Within HSE06 ΔSCF on r²SCAN geometries, an O atom (neighbours Ga at 1.87 Å (which has 4 O), Ga at 1.92 Å (5 O), In at 2.09 Å (5 O); 2.91 Å from the defect) at an O vacancy (charge 0; the missing O was bonded to 2 In and 1 Ga; nearest metals In at 1.4 Å, Ga at 1.7 Å, In at 2.2 Å, Ga at 3.7 Å and Ga at 3.7 Å) in amorphous InGaZnO4 (remark: not checked against measurements; a learned potential made the glass) is found to have an O 1s core-level shift (CLS) from the mean O binding energy in the pristine film of 0.08 eV.